Simulation summary

Calculations on Al4Si [I4/m] with MACE-MPA-0 (machine-learned potential) yield a lowest zone-center optical phonon frequency (negative if imaginary) of 146.6 cm^-1.

Calculations on Cd3HgSe2STe [Cm] with Stillinger-Weber (force field) yield a lowest zone-center optical phonon frequency (negative if imaginary) of 54.92 cm^-1.

With DFT (r2SCAN), we obtain for BC2Hg2 [I4/mmm] a lowest zone-center optical phonon frequency (negative if imaginary) of 48.16 cm^-1.

With DFT (PBEsol), we obtain for AsBSi2 [I-42d] (+0.5% equibiaxial strain in (100)) a lowest zone-center optical phonon frequency (negative if imaginary) of 144.1 cm^-1.